When a surface Hf atom (bonded to 5 O, and to O of the adsorbate; 1.1 Å below the adsorbate-free surface's top heavy atom; one of 2 alike) beside intact adsorbed RuO4 on clean monoclinic HfO2(001) surface (coverage 0.95 per nm²) is calculated with HSE06 ΔSCF on r2SCAN+rVV10 geometries (remark: its lab check passed, but had no case like this; the surface is metastable, as it has a lower form; its calibration, in a metal, may not carry over; a bond of the surface opens; less sure for a transition metal in a compound), the core-level Hf 4f7/2 binding energy (from the vacuum level of the adsorbate-free surface, calibrated to one measured line) is 22.10 eV.